Relaxed structures from a DFT study of interstitial O near the interface of Al2SiO5 on GaN(0001)

They can include metastable forms and reference structures, such as a clean host or a free molecule. Learned potentials proposed many of the starting structures, and made any amorphous part.

A periodic cell (Al60Ga150H8N150O153Si30), relaxed in HSE06:
551
Lattice="11.037 11.47 0 -11.92 11.47 0 0.5053 -0.5656 23.5528" pbc="T T T"
N -10.478 10.135 0.046
N -8.328 12.396 0.049
N 3.147 12.4 0.037
N 0.473 1.661 0.07
N 2.698 3.964 0.113
N -3.396 5.557 0.093
N -1.187 7.849 0.09
N -4.226 8.611 0.085
N 7.234 8.611 0.061
N 1 10.141 0.057
N -2.092 10.874 0.099
N 9.382 10.874 0.081
N 0.026 13.138 0.067
N 2.254 15.434 0.09
N -3.85 17.026 0.092
N -1.638 19.319 0.067
Ga -7.837 7.541 0.52
Ga 3.639 7.539 0.546
Ga -3.455 12.197 0.521
Ga 8.019 12.2 0.495
Ga -6.534 12.965 0.519
Ga 4.945 12.972 0.496
Ga 7.133 15.207 0.549
Ga -1.602 6.009 0.633
Ga -4.784 6.827 0.631
Ga -5.628 9.832 0.576
Ga 5.847 9.841 0.568
Ga -8.652 10.551 0.591
Ga 2.822 10.562 0.602
Ga -1.234 14.481 0.648
Ga -4.348 15.205 0.561
Ga -7.411 15.987 0.6
Ga 4.068 15.985 0.579
Ga 0.98 16.774 0.619
Ga -2.046 17.48 0.614
Ga -5.226 18.3 0.636
Ga -0.789 2.999 0.656
Ga 1.425 5.3 0.653
Ga 0.594 8.336 0.674
Ga -2.531 9.086 0.75
Ga -11.805 11.376 0.719
Ga -0.328 11.386 0.727
Ga -9.674 13.658 0.704
Ga 1.801 13.669 0.692
Ga 0.148 19.8 0.65
Ga -2.981 20.554 0.725
N -3.877 3.741 2.52
N -7.861 7.563 2.53
N 3.618 7.564 2.543
N -5.629 9.882 2.542
N 5.847 9.884 2.534
N -3.445 12.16 2.499
N 8.03 12.161 2.48
N -6.522 12.917 2.497
N 4.957 12.918 2.48
N -4.322 15.211 2.527
N -0.787 2.979 2.602
N 1.43 5.297 2.601
N -1.65 6.041 2.587
N -4.754 6.81 2.592
N 0.566 8.335 2.605
N -8.719 10.618 2.558
N 2.76 10.621 2.563
N -11.823 11.378 2.638
N -0.343 11.381 2.644
N -9.626 13.662 2.627
N 1.851 13.664 2.617
N -1.23 14.452 2.595
N -7.409 15.97 2.568
N 4.07 15.968 2.554
N 0.986 16.768 2.576
N -2.095 17.511 2.573
N -5.198 18.282 2.591
N 0.121 19.803 2.587
N -2.973 20.572 2.642
N -2.525 9.102 2.662
Ga -2.568 2.469 3.175
Ga 2.752 3.996 3.205
Ga -0.334 4.766 3.223
Ga -3.433 5.526 3.187
Ga -6.534 6.29 3.166
Ga 4.946 6.291 3.179
Ga 1.888 7.065 3.244
Ga -1.2 7.817 3.245
Ga -4.321 8.593 3.21
Ga 7.157 8.597 3.205
Ga -7.398 9.338 3.176
Ga 4.082 9.343 3.181
Ga -10.472 10.114 3.232
Ga 1.007 10.119 3.243
Ga -2.124 10.901 3.238
Ga 9.351 10.9 3.223
Ga -5.203 11.657 3.179
Ga 6.275 11.66 3.168
Ga -8.275 12.392 3.202
Ga 3.205 12.399 3.196
Ga 0.088 13.175 3.25
Ga -3.007 13.941 3.18
Ga -6.086 14.7 3.173
Ga 5.393 14.702 3.16
Ga 2.31 15.471 3.188
Ga -0.774 16.24 3.209
Ga -3.873 16.998 3.183
Ga 1.446 18.534 3.225
Ga -1.644 19.288 3.227
Ga 0.529 1.699 3.254
N -2.554 2.464 5.133
N -3.429 5.525 5.146
N -6.531 6.291 5.13
N 4.946 6.292 5.138
N -7.405 9.351 5.144
N 4.072 9.352 5.146
N -5.199 11.653 5.14
N 6.28 11.654 5.132
N -2.996 13.935 5.136
N -6.086 14.701 5.131
N 5.394 14.702 5.122
N 2.303 15.461 5.149
N -3.873 16.995 5.142
N 0.539 1.695 5.2
N 2.744 3.989 5.163
N -0.333 4.759 5.169
N 1.871 7.064 5.189
N -1.207 7.829 5.19
N -4.32 8.594 5.164
N 7.156 8.595 5.159
N -10.489 10.122 5.182
N 0.99 10.123 5.191
N -2.112 10.892 5.182
N 9.365 10.892 5.169
N -8.288 12.401 5.161
N 3.192 12.403 5.156
N 0.098 13.166 5.196
N -0.776 16.23 5.157
N 1.429 18.533 5.175
N -1.651 19.3 5.175
Ga 0.096 -0.091 5.826
Ga 2.312 2.208 5.812
Ga -0.791 2.977 5.787
Ga -3.88 3.738 5.764
Ga 4.511 4.511 5.774
Ga 1.433 5.272 5.798
Ga -1.66 6.036 5.78
Ga -4.77 6.8 5.765
Ga 6.708 6.801 5.763
Ga -7.834 7.568 5.789
Ga 3.645 7.57 5.799
Ga 0.558 8.344 5.831
Ga -2.554 9.099 5.798
Ga 8.926 9.1 5.787
Ga -5.649 9.866 5.789
Ga 5.829 9.869 5.786
Ga -8.722 10.618 5.816
Ga 2.758 10.622 5.817
Ga -0.345 11.383 5.831
Ga -3.437 12.162 5.795
Ga 8.042 12.161 5.79
Ga -6.528 12.925 5.78
Ga 4.953 12.928 5.772
Ga 1.871 13.682 5.803
Ga -1.232 14.448 5.782
Ga -4.322 15.207 5.766
Ga 4.07 15.981 5.764
Ga 0.992 16.742 5.785
Ga -2.102 17.508 5.768
Ga 0.116 19.813 5.817
N -0.783 2.977 7.738
N -3.879 3.734 7.72
N 4.501 4.512 7.728
N 1.435 5.276 7.747
N -1.648 6.039 7.725
N -4.775 6.798 7.718
N 6.7 6.796 7.715
N -7.834 7.565 7.737
N 3.642 7.566 7.746
N 8.928 9.094 7.742
N -5.654 9.869 7.745
N 5.821 9.87 7.742
N -3.427 12.158 7.744
N 8.054 12.158 7.741
N -6.541 12.932 7.729
N 4.942 12.935 7.72
N -1.226 14.444 7.732
N -4.322 15.201 7.72
N 4.06 15.98 7.72
N 0.992 16.744 7.734
N -2.093 17.508 7.711
N 0.087 -0.096 7.792
N 2.304 2.204 7.782
N 0.567 8.36 7.784
N -2.551 9.093 7.753
N -8.732 10.616 7.783
N 2.746 10.619 7.782
N -0.355 11.376 7.797
N 1.861 13.677 7.773
N 0.124 19.83 7.77
Ga -3.429 5.535 8.306
Ga 7.152 8.578 8.347
Ga -5.207 11.667 8.343
Ga 6.273 11.668 8.336
Ga -0.773 16.227 8.339
Ga -3.872 17.002 8.299
Ga -1.647 19.293 8.348
Ga 0.522 1.696 8.388
Ga -2.544 2.474 8.368
Ga 2.751 4.004 8.39
Ga -0.328 4.759 8.355
Ga -6.535 6.28 8.389
Ga 4.941 6.282 8.397
Ga 1.887 7.06 8.389
Ga -1.205 7.825 8.364
Ga -4.328 8.58 8.361
Ga -7.41 9.329 8.421
Ga 4.063 9.331 8.424
Ga -2.134 10.868 8.419
Ga 9.348 10.866 8.416
Ga -8.281 12.392 8.409
Ga 3.2 12.399 8.395
Ga 0.082 13.169 8.386
Ga -2.986 13.943 8.37
Ga -6.101 14.718 8.36
Ga 5.38 14.72 8.356
Ga 2.309 15.475 8.382
Ga 1.445 18.529 8.37
Ga -10.489 10.138 8.463
Ga 0.989 10.139 8.467
N -3.407 5.546 10.233
N -3.853 17.013 10.225
N -2.53 2.49 10.329
N -0.313 4.754 10.307
N 1.89 7.056 10.324
N -1.17 7.813 10.303
N -4.341 8.566 10.304
N 7.137 8.562 10.286
N -5.213 11.699 10.266
N 6.268 11.696 10.262
N -2.973 13.959 10.332
N -6.11 14.735 10.307
N 5.371 14.736 10.307
N -0.764 16.217 10.287
N 4.497 17.725 10.349
N 1.447 18.523 10.302
N -1.612 19.277 10.286
N 0.501 1.691 10.353
N 2.736 4.004 10.36
N 4.932 6.26 10.358
N -7.411 9.3 10.376
N 4.055 9.306 10.384
N -2.177 10.857 10.397
N 9.307 10.852 10.397
N -8.283 12.385 10.381
N 3.201 12.398 10.36
N 0.064 13.162 10.355
N 2.293 15.473 10.357
N -10.502 10.17 10.482
N 0.977 10.174 10.484
Ga -3.881 3.792 10.849
Ga -1.649 6.038 10.847
Ga -4.326 15.26 10.848
Ga -2.094 17.504 10.833
Ga 2.284 2.203 10.883
Ga -4.764 6.773 10.888
Ga 6.715 6.773 10.878
Ga 0.581 8.326 10.949
Ga -5.637 9.886 10.897
Ga 5.841 9.879 10.87
Ga 7.998 12.183 10.947
Ga -6.519 12.937 10.938
Ga 4.964 12.937 10.929
Ga 1.848 13.672 10.88
Ga 0.974 16.769 10.928
Ga 0.138 19.792 10.923
Ga -0.779 3.004 10.97
Ga 4.495 4.505 11.037
Ga 1.43 5.301 10.954
Ga -2.572 9.018 10.996
Ga 8.906 9.009 10.984
Ga -0.442 11.404 11.03
Ga 11.041 11.406 11.037
Ga -3.486 12.185 10.959
Ga -1.221 14.473 10.966
Ga 4.052 15.977 11.031
Ga -7.845 7.519 11.082
Ga 3.632 7.523 11.106
Ga -8.665 10.592 11.113
Ga 2.81 10.616 11.097
H -2.454 8.658 12.483
H -2.91 20.078 12.46
O 5.964 10.299 12.59
O -5.477 10.371 12.604
O 2.228 2.088 12.746
O -3.899 3.824 12.698
O -1.687 5.67 12.693
O -4.647 6.388 12.675
O -4.356 15.289 12.697
O -2.143 17.127 12.673
O -5.081 17.86 12.663
O 0.523 19.664 12.747
O 0.964 8.213 12.764
O 7.896 12.544 12.816
O -3.578 12.558 12.83
O -6.472 13.295 12.8
O 5.02 13.292 12.796
O 1.815 13.52 12.753
O 0.682 16.943 12.811
O -0.4 0.378 12.888
O -0.37 3.161 12.877
O 4.147 4.166 12.91
O 1.18 5.473 12.855
O 3.552 7.103 12.89
O -8.191 10.456 12.887
O 3.284 10.667 12.878
O -0.85 11.839 12.877
O -0.802 14.617 12.879
O 3.712 15.613 12.916
O 3.089 18.53 12.85
Al -4.815 13.729 13.42
Al 6.681 13.73 13.411
Al 0.609 1.774 13.512
Al -0.336 4.835 13.475
Al -3.285 5.433 13.495
Al 0.172 13.221 13.493
Al -0.81 16.294 13.481
Al -3.73 16.886 13.486
Al -8.063 13.711 13.601
Al 3.441 13.75 13.572
Al 1.631 18.177 13.698
Al 2.145 6.671 13.791
Al 9.055 11.642 13.865
Al -2.419 11.651 13.873
O -3.345 10.096 13.999
O 8.135 10.076 13.952
Si 6.454 10.041 14.057
Si -5.03 10.084 14.086
Si 0.555 8.846 14.195
Si 0.091 20.317 14.171
Al -5.131 7.047 14.274
Al 6.361 7.018 14.267
Si 4.27 4.762 14.44
O -10.155 10.219 14.438
O 1.358 10.229 14.438
Si -8.615 10.807 14.384
Si 2.874 10.858 14.398
Si 3.791 16.258 14.439
O -1.448 20.389 14.433
O -0.982 8.925 14.478
O -3.352 7.043 14.596
O 5.955 8.619 14.608
O -5.541 8.653 14.588
O -3.785 18.492 14.595
O -8.473 12.375 14.654
O 5.559 5.586 14.832
Al -2.644 8.64 14.835
Al 8.821 8.631 14.816
O 3.091 12.446 14.768
O 5.039 17.124 14.836
O -2.745 4.491 14.881
O -3.14 15.944 14.851
O 2.383 16.952 14.976
O 2.95 5.518 15.094
O 1.141 7.552 15.086
O 6.052 11.127 15.138
O 0.381 13.063 15.145
O -4.802 13.863 15.095
O 6.689 13.85 15.084
O -7.834 14.724 15.13
O 0.663 19.023 15.051
O 0.767 1.707 15.185
O -0.291 5.243 15.25
O -5.442 11.174 15.171
O 3.635 14.749 15.153
O -0.734 16.721 15.259
O 9.259 12.212 15.443
O -2.195 12.208 15.458
O -7.934 10.287 15.841
O 3.556 10.25 15.803
Si -1.716 4.752 16.017
Si -2.16 16.219 16.03
Al 0.093 6.736 16.44
O -2.878 9.22 16.409
O 8.59 9.242 16.379
Al -0.408 18.282 16.418
Al 3.306 13.476 16.471
Al 1.083 0.828 16.573
Al 5.228 10.959 16.639
Al 0.569 12.241 16.587
Si -5.251 13.892 16.587
Si 6.236 13.857 16.576
Al -6.311 11.068 16.655
Al -8.285 13.858 16.739
Al 1.948 16.415 16.675
O -1.368 3.359 16.826
O 4.963 12.805 16.781
O -6.616 12.976 16.837
O 1.776 3.496 16.941
O 0.68 10.512 16.862
O -10.708 10.588 16.881
O -1.887 14.844 16.882
O 1.089 14.943 16.904
O -2.232 17.589 16.946
Al 2.782 5.027 16.955
O -1.774 6.093 16.955
Al -2.476 12.729 17.023
Al 9.068 12.842 16.984
O -5.322 15.338 17.242
O 5.971 15.292 17.187
O 2.218 12.314 17.258
O -9.22 12.447 17.312
O 1.465 6.158 17.411
O -0.341 8.095 17.446
Al 2.645 10.546 17.367
Al -8.82 10.625 17.404
O 1 17.722 17.351
O -0.805 19.672 17.381
O 7.378 13.131 17.549
O -4.162 13.055 17.551
Al 0.238 3.237 17.672
O 4.002 3.874 17.745
O 3.888 6.602 17.708
O 3.392 16.011 17.654
O 3.567 18.456 17.692
O -4.715 6.809 17.81
O 6.701 6.766 17.754
Si -3.343 9.671 17.83
Si 8.165 9.695 17.811
O -4.945 10.119 17.773
O 6.545 10.109 17.768
Al -0.337 14.662 17.766
O -0.175 1.391 17.863
O -0.665 12.821 17.892
Si 0.355 9.388 17.986
O 3.466 14.587 17.994
Si -0.054 20.911 17.98
O 1.995 9.017 18.181
O -9.477 9.061 18.21
O 4.209 10.703 18.174
O -7.258 10.783 18.221
O -2.559 11.164 18.222
O 8.931 11.182 18.213
Al -3.497 18.2 18.23
Al -3.006 6.737 18.263
Al 2.015 18.792 18.412
Si 5.313 6.88 18.544
Al 2.398 7.292 18.457
Si -6.115 6.975 18.581
Al -6.373 15.535 18.609
Al 4.988 15.525 18.602
O 8.463 8.439 18.791
O -2.977 8.455 18.832
O -0.144 4.09 19.128
Al 5.443 10.042 19.225
O -0.244 10.171 19.229
Al 10.301 11.633 19.247
O -0.643 15.556 19.215
O -0.677 21.688 19.214
O -2.598 5.313 19.29
O 4.978 8.285 19.299
Al -6.008 10.11 19.264
Al -1.192 11.582 19.277
O -3.106 16.791 19.285
Al -4.402 13.193 19.41
Al 7.109 13.22 19.407
O -2.291 2.542 19.485
O -6.357 8.354 19.471
O -2.792 14.021 19.495
O 5.367 5.567 19.566
O 4.926 17.067 19.558
Si -1.677 4.085 19.669
O -5.743 14.273 19.662
O 5.799 14.339 19.665
Si -2.198 15.567 19.709
O -4.803 11.531 19.975
O 6.636 11.56 19.965
O 1.643 18.397 20.017
O 2.07 6.948 20.065
O -0.781 0.899 20.905
O -1.246 12.366 20.909
O 5.347 10.021 21.081
O -6.161 10.109 21.154
O 1.425 2.566 21.338
O -1.311 3.813 21.295
O 2.33 4.721 21.341
O -2.073 7.311 21.331
O 8.022 9.853 21.34
O -10.158 11.09 21.317
O 1.294 11.097 21.319
O 0.97 14.044 21.319
O -1.833 15.287 21.329
O 1.872 16.206 21.326
O -2.54 18.798 21.313
O -5.09 7.476 21.424
O 6.349 7.486 21.369
O -8.552 9.003 21.372
O 2.927 9.042 21.377
O -3.454 9.854 21.377
O -4.283 13.415 21.371
O 7.234 13.44 21.356
O -7.317 14.069 21.444
O 4.179 14.141 21.412
Al -2.027 2.147 21.533
O -4.743 4.493 21.531
Al -5.796 5.869 21.508
Al 5.66 5.867 21.529
O 0.312 6.03 21.509
Si 2.407 6.352 21.518
O 4.044 6.677 21.522
Al -6.834 8.445 21.486
Al 4.606 8.431 21.542
O 0.243 8.644 21.479
Si -4.726 10.818 21.521
Si 6.747 10.809 21.477
Al -2.502 13.606 21.549
Si -5.693 14.393 21.543
Si 5.818 14.428 21.505
O -5.238 15.935 21.516
O -0.194 17.493 21.454
Si 2.005 17.837 21.476
O 3.63 18.15 21.512
O -0.204 20.116 21.461
Al 0.48 4.23 21.627
Al 0.01 15.714 21.575
Al -3.531 8.139 21.743
Al 7.918 8.142 21.718
Al 0.842 0.981 21.765
Al 3.051 3.201 21.823
Si -9.948 9.58 21.823
Si 1.523 9.594 21.837
Al 0.386 12.467 21.765
Al 2.606 14.69 21.794
Si -0.591 7.317 21.89
Si -1.052 18.789 21.861
H -2.936 5.006 22.627
H -1.589 10.229 22.635
H 9.895 10.228 22.617
H -7.865 11.835 22.583
H 3.598 11.831 22.572
H -3.383 16.468 22.627
N -4.728 11.136 23.292
N 6.735 11.131 23.253
N -2.005 1.937 23.434
N 2.318 6.524 23.392
N -2.457 13.402 23.444
N -5.607 14.162 23.441
N 5.879 14.164 23.42
N 1.874 17.998 23.36
N 0.219 4.172 23.548
N -6.003 5.712 23.545
N 5.474 5.716 23.548
N -6.839 8.742 23.496
N 4.63 8.742 23.506
N -0.23 15.646 23.52
